DFT results

r2SCAN+U, scaled to measurement run on Zn3Tl2F8 (R-3m, rhombohedral) finished: Mn²⁺ emission energy (r2SCAN+U) = 1.96 eV
r²SCAN run on ZnNi3 (Pm-3m, cubic) finished: calculated Eg = 0.00 eV
r2SCAN+D4 run on Cu2MoBr6 (R-3) finished: magnetic moment per atom = 0.22 Bohr magnetons per atom
r²SCAN run on Zn6Mo (Fm-3m, cubic) finished: formation enthalpy = -0.04 eV atom⁻¹
HSEsol run on Al8Ga8As8P7N (P1, triclinic) finished: calculated Eg = 1.46 eV
r2SCAN+U, with HSE06's ε∞ run on Fe4SmLa3O12 (Pm, monoclinic) finished: static εr = 29.4
the study of a defect (r2SCAN, against HSE06's band edges, with one trapped carrier's self-interaction removed) run on Al14Ca11O32 (C2, monoclinic), substitutional Au impurity at the Al site finished: defect formation energy for a midgap Fermi level, minimized over the allowed atomic chemical potentials = 2.73 eV
r²SCAN run on CaCoTiP3O12 (R3c, rhombohedral) finished: modulus of rigidity = 56 GPa, E-modulus = 147 GPa
r²SCAN run on Mn2Ba3O8 (R-3m, rhombohedral) finished: calculated smallest direct band-gap energy Eg,dir = 2.01 eV
r2SCAN+rVV10 run on antifluorite Rb2S (Fm-3m) finished: formation enthalpy = -1.23 eV atom⁻¹ [measured: formation enthalpy = -83.2 kcal/mol (298 K)]
RPBE run on SnPbSe2 (R-3m, rhombohedral), (10-17)-oriented surface finished: ionisation energy = 4.35 eV
r²SCAN run on Cu8HfMg3 (P3m1, trigonal), (10-11)-oriented surface finished: surface energy per unit area = 1.57 J m⁻²
r²SCAN run on Hf2Ta2Al3 (P6/mmm), (11-21) surface finished: E_vac − EF = 4.24 eV
HSE06, as a correction to r2SCAN+rVV10 run on SnHgCu2SeS3 (Cm, monoclinic), (110)-oriented surface (remark: from the mean of two faces 0.3 eV apart; a learned potential puts a cut that couldn't be used 0.11 J/m² lower) finished: HSE06 E_vac − E_VBM at the most stable surface = 5.42 eV, HSE06 electron affinity = 4.64 eV
r2SCAN+rVV10 run on 1T'-TaTe2 (C2/m, monoclinic), (20-1)-oriented surface finished: surface energy per unit area = 0.22 J m⁻²
r²SCAN run on PbSrBr2F2 (P4mm, tetragonal), (001)-oriented surface finished: surface energy per unit area = 0.11 J m⁻²
r²SCAN run on K2Y2B2P4O16(OH)2 (P-1) finished: crystal density = 2.99 g/cm³, formation energy ΔEcp relative to the most competing phases = 7 meV per atom, cohesive energy = 5.74 eV atom⁻¹
r²SCAN run on AlMn4V3 (Pmmm, orthorhombic) finished: bulk elastic modulus = 99 GPa
r²SCAN run on LiCu47Sn16 (Cm) finished: magnetic moment per atom = 0.00 Bohr magnetons per atom
the study of adsorption in HSE06 (starting from r2SCAN's structures) run on TiHf2N (P6_3/mmc, hexagonal), (10-10)-oriented surface finished: hybrid-DFT (HSE06) adsorption energy for *O = -3.603 eV
r2SCANh run on Sr3Zr4Sn(AsO4)8 (Cm) finished: magnetic moment per atom = 0.00 Bohr magnetons per atom
r2SCAN+rVV10 run on Sn3CaS4 (Pm, monoclinic) finished: hydrogenic acceptor binding energy = 2.0 meV, orbit radius of an acceptor-bound hole in the hydrogenic model = 86.6 Å, hydrogenic donor binding energy = 2.0 meV, effective donor Bohr radius aD = 86.5 Å, static dielectric constant for point-charge screening = 41.6
r²SCAN run on AlZr4N2 (Cmcm, orthorhombic) finished: modulus of rigidity = 99 GPa, E-modulus = 249 GPa
r²SCAN run on Al3Hf5N (P6_3/mcm, hexagonal) finished: formation enthalpy = -0.74 eV atom⁻¹